First-principles data

r²SCAN+rVV10 predicts that a C atom (in C4F5; bonded to 2 C and F) of reacted hexafluorobutadiene (split into C4F5 (on Hf and O) and F (on Hf)) on fluorinated monoclinic HfO2(001) surface with 7.6 bridging F atoms per nm² (θ = 0.95 nm⁻²) (remark: one of several forms of this termination; the surface is metastable, as it has a lower form; other products may be lower) has a C-C bond length (min) of 1.33 Å, a maximum bond distance r_max(C–C) of 1.43 Å, a bond distance R(C–F) of 1.40 Å and a height h above the top non-H atom of the adsorbate-free slab of 1.6 Å.